DFT results

At the r2SCAN level, single hydrogen atom at an oxygen vacancy site in amorphous In-Ga-Zn oxide, cation ratio In:Ga:Zn = 2:1:2 (remark: a learned potential made the glass; not checked against measurements; in r2SCAN it would probably ionise first at some sites) shows a site-to-site spread (SD) of the lowest single-jump barrier, metal-site H to OH, q = +1 of 0.23 eV.

At the HSE06 (relaxed in HSE06) level, H interstitial in amorphous Ga-Sn-Zn-O (Ga:Sn:Zn = 1:2:4) (remark: a learned potential made the glass; not checked against measurements) shows a σ of the lowest one-hop proton barrier to another O over sites, charge +1 of 0.29 eV and a standard deviation over sites of the lowest single-hop migration barrier for H moving between metal atoms, charge state -1 of 0.39 eV.

At the HISS level, O interstitial in amorphous In-Ga-Zn-O (In:Ga:Zn = 2:3:1) (remark: a learned potential made the glass; not checked against measurements; it may sooner change its charge at some sites; a lower hop is often missed) shows a standard deviation over sites of the lowest single-hop barrier (charge -2, the spare oxide ion moves on) of 0.32 eV.

According to DD-PBE0, an O vacancy in amorphous Sn-Zn oxide (Sn:Zn = 1:1) (remark: a learned potential made the glass; not checked against measurements) has a σ over sites of the lowest single-hop barrier for vacancy migration, charge +2 of 0.28 eV.

At the HSE06 level, amorphous indium aluminum oxide (In:Al = 2:1 in atomic ratio) with interstitial hydrogen (remark: a learned potential made the glass; not checked against measurements; in r2SCAN it would probably ionise first at some sites) shows a standard deviation over sites of the lowest single-hop migration barrier for H moving between metal atoms, charge state -1 of 0.35 eV.

At the HSE06 (relaxed in HSE06) level, interstitial H in amorphous In-Sn-Zn oxide (In:Sn:Zn = 1:1:1) (remark: a learned potential made the glass; not checked against measurements) shows a σ of the lowest one-hop proton barrier to another O over sites, charge +1 of 0.26 eV.

According to r2SCAN, amorphous indium antimony oxide (In:Sb = 5:1 in atomic ratio) with interstitial hydrogen (remark: a learned potential made the glass; not checked against measurements; in r2SCAN it would probably ionise first at some sites) has a standard deviation over sites of the lowest single-hop migration barrier for H moving between metal atoms, charge state -1 of 0.10 eV.

At the DD-PBE0 level, an O vacancy in amorphous In-W oxide (In:W = 14:1) (remark: a learned potential made the glass; not checked against measurements; only 9 of 24 sites gave a value; in r2SCAN it would probably ionise first at most sites; a larger cell would probably lower r2SCAN's barrier at most sites) shows a σ over sites of the lowest single-hop barrier for vacancy migration, charge 0 of 0.57 eV.

At the HSE06 level, H interstitial defect in a low-density amorphous InGaZnO4 network (4.75 g cm⁻³) (remark: a learned potential made the glass; not checked against measurements; in r2SCAN it would probably ionise first at some sites; a larger cell would probably lower r2SCAN's barrier at some sites) shows a site-to-site spread (SD) of the lowest single-jump barrier, metal-site H to OH, q = -1 of 0.35 eV.

At the HSE06 level, the V_O+H complex in a-InWO with In:W = 5:1 (remark: a learned potential made the glass; not checked against measurements; in r2SCAN it would probably ionise first at some sites) shows a site-to-site spread (SD) of the lowest single-jump barrier, metal-site H to OH, q = +1 of 0.28 eV and a standard deviation over sites of the lowest single-hop migration barrier for H moving between metal atoms, charge state +1 of 0.72 eV.

At the DD-PBE0 level, O_i in a-Ga2O3 (remark: a learned potential made the glass; not checked against measurements; a lower hop is often missed) shows a standard deviation over sites of the lowest single-hop barrier (charge -2, the spare oxide ion moves on) of 0.43 eV.

According to DD-PBE0, H interstitial in amorphous In-Sn-Zn-O (In:Sn:Zn = 4:1:1) (remark: a learned potential made the glass; not checked against measurements) has a σ of the lowest one-hop proton barrier to another O over sites, charge +1 of 0.22 eV.

According to r2SCAN, H interstitial in amorphous In-Mg-Zn-O (In:Mg:Zn = 3:1:2) (remark: a learned potential made the glass; not checked against measurements; in r2SCAN it would probably ionise first at some sites) has a standard deviation over sites of the lowest single-hop migration barrier for H moving between metal atoms, charge state -1 of 0.34 eV.

At the HISS level, H interstitial in amorphous In-Ga-Mg-O (In:Ga:Mg = 1:1:1) (remark: a learned potential made the glass; not checked against measurements) shows a σ of the lowest one-hop proton barrier to another O over sites, charge +1 of 0.32 eV.

According to HISS, missing oxygen atom in amorphous In-Hf-Zn oxide with In, Hf and Zn in the atomic ratio 3:1:2 (remark: a learned potential made the glass; not checked against measurements) has a σ over sites of the lowest single-hop barrier for vacancy migration, charge +2 of 0.34 eV.

According to r2SCAN, substitutional F on the O site in amorphous In-Ga-O (In:Ga = 1:1) (remark: a learned potential made the glass; not checked against measurements; a lower hop is often missed; one hop doesn't show how mobile it is) has a spread (standard deviation) across sites of the lowest one-hop diffusion barrier of F, charge +1 of 0.67 eV.

At the HSE06 (relaxed in HSE06) level, interstitial H in amorphous In-Nb oxide (In:Nb = 5:1) (remark: a learned potential made the glass; not checked against measurements; in r2SCAN it would probably ionise first at some sites) shows a standard deviation over sites of the lowest single-hop migration barrier for H moving between metal atoms, charge state -1 of 0.37 eV.

At the r2SCAN level, amorphous indium gallium oxide (In:Ga = 2:1 in atomic ratio) with interstitial chlorine (remark: a learned potential made the glass; not checked against measurements; a lower hop is often missed; one hop doesn't show how mobile it is; the sites that gave a value needn't be typical) shows a spread (standard deviation) across sites of the lowest one-hop diffusion barrier of Cl, charge -1 of 0.31 eV.